Calculated properties

HfBr4 adsorbed on amorphous SiO2 with 4.1 F per nm² (coverage 0.69 per nm², intact) was studied in r2SCAN+rVV10 (remark: not checked against measurements; one small patch, and a learned potential made the glass; the surface is metastable, as it has a lower form), where its adsorption energy, defined as E(adsorbate/surface) − E(surface) − E(free adsorbate) equals -0.58 eV.
AlCl3 adsorbed on the clean AlN(10-10) surface (non-dissociative adsorption, θ = 1.08 nm⁻²) was studied in RPA+rSE@PBEsol//r2SCAN+rVV10 (remark: not checked against measurements; counts from the monomer, though the vapour can be largely dimers; at best metastable, as a reacted form is lower in r2SCAN+rVV10), where its adsorption energy, defined as E(adsorbate/surface) − E(surface) − E(free adsorbate) equals -4.05 eV.
dicobalt hexacarbonyl tert-butylacetylene adsorbed on bare monoclinic ZrO2(-111) (coverage 0.75 per nm², intact) was studied in rev-vdW-DF2//r2SCAN+rVV10 (remark: not checked against measurements; at best metastable, as a reacted form is lower in r2SCAN+rVV10), where its adsorption energy, defined as E(adsorbate/surface) − E(surface) − E(free adsorbate) equals -1.36 eV.
HCOOH adsorbed on bare cubic TaN(100), distorted (coverage 0.65 per nm², intact) was studied in r2SCAN+rVV10 (remark: this method missed its lab check; the thin slab distorts; the surface is metastable, as it has a lower form; at best metastable, as a reacted form is lower in r2SCAN+rVV10), where its adsorption energy, defined as E(adsorbate/surface) − E(surface) − E(free adsorbate) equals -1.87 eV.
SiH2Cl2 adsorbed on the clean MgO(100) surface (non-dissociative adsorption, θ = 0.71 nm⁻²) was studied in rev-vdW-DF2//r2SCAN+rVV10 (remark: not checked against measurements; a bond of the surface opens), where its adsorption energy, defined as E(adsorbate/surface) − E(surface) − E(free adsorbate) equals -1.18 eV.
SiF2 on Ni/Si-terminated NiSi(111) was studied in rev-vdW-DF2 (remark: this method missed its lab check; some starts fell apart, so it may be short-lived), where its energy of adsorption (negative = exothermic) equals -2.09 eV and its formation energy E_f with respect to gaseous HF, SiH4 and H2 equals -3.19 eV.
HfCp2Me2 adsorbed on W(110), with half a layer of O in threefold hollows (2×1) (non-dissociative adsorption, θ = 0.88 nm⁻²) was studied in vdW-DF2 (remark: not checked against measurements; at best metastable, as a reacted form is lower in r2SCAN+rVV10), where its adsorption energy, defined as E(adsorbate/surface) − E(surface) − E(free adsorbate) equals -0.57 eV.
Within optB88-vdW//rev-vdW-DF2, cyclo[C(CHCH2)CHCHCHCHCH] adsorbed on Ru(10-11) (remark: the same calculation in rev-vdW-DF2 missed its lab check) is found to have an energy of adsorption (negative = exothermic) of -3.76 eV and a formation energy relative to CH4(g) and H2(g) of 5.03 eV.
Within r2SCAN+rVV10, MoCl5 adsorbed on freestanding graphene (non-dissociative adsorption, θ = 0.77 nm⁻²) (remark: not checked against measurements) is found to have an adsorption energy, defined as E(adsorbate/surface) − E(surface) − E(free adsorbate) of -0.72 eV.
Within RPBE-D3//r2SCAN+rVV10, benzotriazole adsorbed on hydroxylated anatase TiO2(001), with 4.7 terminal OH per nm² (non-dissociative adsorption, θ = 0.78 nm⁻²) (remark: not checked against measurements; the real surface's reconstruction is left out) is found to have an adsorption energy, defined as E(adsorbate/surface) − E(surface) − E(free adsorbate) of -0.95 eV.
Within rev-vdW-DF2//r2SCAN+rVV10, OsO4/hydroxylated α-Al2O3(0001), bridging OH density 15.3 nm⁻² (non-dissociative adsorption, θ = 0.73 nm⁻²) (remark: not checked against measurements) is found to have an adsorption energy, defined as E(adsorbate/surface) − E(surface) − E(free adsorbate) of -0.54 eV.
MeSH adsorbed on Si(100)-(2×1), with one H on each dimer atom (non-dissociative adsorption, θ = 0.85 nm⁻²) was studied in rev-vdW-DF2//r2SCAN+rVV10 (remark: not checked against measurements), where its adsorption energy, defined as E(adsorbate/surface) − E(surface) − E(free adsorbate) equals -0.25 eV.
COS adsorbate on a fluorinated m-HfO2(-111) slab, 18.3 F atoms/nm² (non-dissociative adsorption, θ = 0.76 nm⁻²) was studied in ωB97M-V//r2SCAN+rVV10 (remark: not checked against measurements; the surface is metastable, as it has a lower form; a bond of the surface opens), where its adsorption energy, defined as E(adsorbate/surface) − E(surface) − E(free adsorbate) equals -0.44 eV.
Within HSE06-D3//r2SCAN+rVV10, Ru(EtCp)2 adsorbed on Si0.5Ge0.5(100)-(2×1), with one Cl on each dimer atom (coverage 0.82 per nm², intact) (remark: not checked against measurements; the gap nearly closes, so it's sensitive to the cell and method; one random arrangement of the alloy) is found to have an adsorption energy, defined as E(adsorbate/surface) − E(surface) − E(free adsorbate) of -0.72 eV.
Within HSE06-D3//r2SCAN+rVV10, O3 adsorbed on H-terminated 4H-SiC(0001), with one H on each top Si atom (non-dissociative adsorption, θ = 1.02 nm⁻²) (remark: not checked against measurements; at best metastable, as a reacted form is lower in r2SCAN+rVV10) is found to have an adsorption energy, defined as E(adsorbate/surface) − E(surface) − E(free adsorbate) of -0.14 eV.
Within rev-vdW-DF2, SiHCl3 adsorbed on Si-terminated PtSi(011) (axes b < a < c) (remark: this method missed its lab check) is found to have an energy of adsorption (negative = exothermic) of -0.37 eV and a formation energy E_f with respect to gaseous HCl, SiH4 and H2 of -2.79 eV.
In(NMe2)3 adsorbed on hydroxylated wurtzite ZnO(0001), with 5.6 bridging OH per nm² (non-dissociative adsorption, θ = 0.92 nm⁻²) was studied in ωB97M-V//r2SCAN+rVV10 (remark: not checked against measurements; the slab has an unscreened polarization field; counts from the monomer, though the vapour can be largely dimers; a bond of the surface opens), where its adsorption energy, defined as E(adsorbate/surface) − E(surface) − E(free adsorbate) equals -3.87 eV.
AlCl2F adsorbed on Al/Rh-terminated RhAl(110) was studied in rev-vdW-DF2 (remark: this method missed its lab check; some starts fell apart, so it may be short-lived), where its energy of adsorption (negative = exothermic) equals -2.04 eV and its formation energy relative to Al(s), HCl(g), HF(g) and H2(g) equals -5.29 eV.
Within r2SCAN+rVV10//rev-vdW-DF2, CH2CHCHO_ads on nickel (111) (remark: the same calculation in rev-vdW-DF2 missed its lab check) is found to have an energy of adsorption (negative = exothermic) of -2.25 eV and a formation energy E_f with respect to gaseous CH4, H2O and H2 of 2.90 eV.
SiBr2I2 adsorbed on the Si-terminated HfSi(210) surface (b < c < a) was studied in optB88-vdW//rev-vdW-DF2 (remark: the same calculation in rev-vdW-DF2 missed its lab check; an adsorbate has partly split; some starts fell apart, so it may be short-lived), where its energy of adsorption (negative = exothermic) equals -3.32 eV and its E_form using HBr, SiH4, HI and H2 gases as references equals -6.22 eV.
Within RPBE//rev-vdW-DF2, CO2 adsorbed on Ni-terminated δ-Ni2Si(100) (axes b < a < c) (remark: the same calculation in rev-vdW-DF2 missed its lab check) is found to have an energy of adsorption (negative = exothermic) of 0.21 eV and a formation energy E_f with respect to gaseous H2O, CH4 and H2 of 2.23 eV.
Within rev-vdW-DF2, BH3_ads on iridium (111) (remark: this method missed its lab check) is found to have an energy of adsorption (negative = exothermic) of -2.78 eV.
Within r2SCAN+rVV10//rev-vdW-DF2, Mo(PhEt)2 adsorbed on Mo(110) precovered with 4.6 NH per nm² (1.75 nm² cell, PhEt: ethylbenzene) (remark: the same calculation in rev-vdW-DF2 missed its lab check on clean surfaces) is found to have an energy of adsorption (negative = exothermic) of -1.33 eV and a ΔΔE_ads vs. clean surface (positive = weaker binding) of 1.18 eV.
Within rev-vdW-DF2//r2SCAN+rVV10, SiCl4 adsorbed on bare hexagonal La2O3(0001) (non-dissociative adsorption, θ = 0.83 nm⁻²) (remark: not checked against measurements; at best metastable, as a reacted form is lower in r2SCAN+rVV10) is found to have an adsorption energy, defined as E(adsorbate/surface) − E(surface) − E(free adsorbate) of -1.45 eV.